compound & space group & functional & result & measured \\
\hline
Na3La3SnS8 & R-3m & r2SCAN+rVV10 & m_e* (∥ ab) 0.32 m0; effective electron mass in the c direction 0.86 m0 & - \\
C18H20Li2O12 & P-1 & r2SCAN+rVV10 & electron effective mass at 14° from [01−1] 35 m0 & - \\
KAgYCl6 & C2 & r2SCAN+rVV10 & effective electron mass in the b direction 9.2 m0; m_e* at 2° from a 31 m0 & - \\
Ga2SnBr6 & R3 & r2SCAN+rVV10 & m_e* (∥ ab) 0.68 m0; effective electron mass in the c direction 1.7 m0 & - \\
AFI-type silicon(IV) oxide & - & r²SCAN & m_e* (∥ ab) 0.71 m0; effective electron mass in the c direction 0.59 m0 & SiO2 (amorphous): electron mass 0.5 m_e (film, tunnelling effective mass, thermally grown thin oxide, Fowler-Nordheim tunnelling) \\
K6NbTlAs4 & Pnma & r2SCAN+rVV10 & electron effective mass along a 1.1 m0; effective electron mass in the c direction 1.6 m0; effective electron mass in the b direction 2.4 m0 & - \\
LiBiNpS4 & Imma & r2SCAN+rVV10 & effective electron mass in the b direction 5.4 m0; effective electron mass in the c direction 12 m0; electron effective mass along a 24 m0 & - \\
Li2InAsS4 & Imma & r²SCAN & effective electron mass in the c direction 0.46 m0; effective electron mass in the b direction 0.56 m0; electron effective mass along a 0.67 m0 & - \\
ZnV2O6 & C2/c & r²SCAN & effective electron mass in the b direction 2.0 m0; electron mass 12° off the c-axis 2.9 m0; effective electron mass at 12° to the a* axis 11 m0 & - \\
YSiTe3 & P-31m & r2SCAN+rVV10 & m_e* (∥ ab) 0.35 m0; effective electron mass in the c direction 2.4 m0 & - \\
K3GdV2O8 & P2_1/m & r²SCAN & effective electron mass in the b direction 6.0 m0; electron mass 2° off the c-axis 8.9 m0 & - \\
K2SrV3F12 & C2/m & r2SCAN+U & conduction-band effective mass at 14° from the normal to the (001) plane 6.7 m0; effective electron mass in the b direction 17 m0 & - \\
NaAgCl4 & P2_1/c & r2SCAN+rVV10 & conduction-band effective mass at 24° from the normal to the (001) plane 0.98 m0; electron effective mass at 15° from [10−1] 1.4 m0; effective electron mass in the b direction 4.6 m0 & - \\
HfZr2Ni4Bi2Sb2 & I-42m & r²SCAN & m_e* (∥ ab) 1.3 m0; effective electron mass in the c direction 0.46 m0 & - \\
silver zinc iodide & Pmn2_1 & r2SCAN+rVV10 & effective electron mass in the c direction 0.23 m0; electron effective mass along a 0.27 m0; effective electron mass in the b direction 0.29 m0 & - \\
C2H5N5 & P3_1 & r2SCAN+rVV10 & m_e* (∥ ab) 32 m0; effective electron mass in the c direction 12 m0 & - \\
PbCeV2O8 & I-4m2 & r²SCAN & effective electron mass in the c direction 16 m0 & - \\
Tl2Ag2CdF6 & C2/m & r²SCAN & effective electron mass at 2° to the a* axis 0.72 m0; effective electron mass in the b direction 1.0 m0; electron mass 2° off the c-axis 2.3 m0 & - \\
ZnVAs2O7 & P2_1/c & r2SCAN+U & effective electron mass in the b direction 5.3 m0; electron mass 7° off the c-axis 12 m0; effective electron mass at 7° to the a* axis 23 m0 & - \\
NaCdP & Pnma & r²SCAN & effective electron mass in the c direction 0.074 m0; effective electron mass in the b direction 0.078 m0; electron effective mass along a 0.10 m0 & - \\
heptascandium decachloride & C2/m & r²SCAN & effective electron mass in the b direction 5.7 m0 & - \\
KMoH2Br8 & P-1 & r2SCAN+U+rVV10 & m_e* at 4° from a 0.35 m0; electron effective mass at 5° from the b axis 1.1 m0 & - \\
Li6CuO4 & P4_2/nmc & r²SCAN & m_e* (∥ ab) 30 m0; effective electron mass in the c direction 6.2 m0 & - \\
C14H8Cl2N4O2 & C2/m & r2SCAN+rVV10 & effective electron mass at 3° to the a* axis 1.9 m0; effective electron mass in the b direction 2.0 m0; electron mass 3° off the c-axis 20 m0 & - \\